monoclinic Al4Se3S3 (space group Cm), +0.5% uniaxial strain along [001] by r2SCAN+D3(BJ) => lattice parameter along the a axis 19.32 angstrom, cell length b 3.649 angstrom, c 6.337 angstrom, ρ 3.455 g/cm3, nearest-neighbor distance averaged over all atoms 2.321 angstrom, minimum first-shell coordination distance d_min of S 2.201 angstrom
tetragonal Cu8Ru (space group I4/mmm), at 9 GPa by PET-MAD-S 1.6 (machine-learned potential) (remark: without LO-TO splitting) => top zone-centre optical mode 257 1/cm